Computed values

Task: estimate the HSE06@PBE result for Ga1 In2 P3 (space group Imm2).
Answer: calculated electronic band gap 1.61 eV

Q: What does MACE-MPA-0 (machine-learned potential) give for Au1 Bi2 Pt1 Sn6 (space group C2)?
A: The bulk modulus B0 is 50 GPa.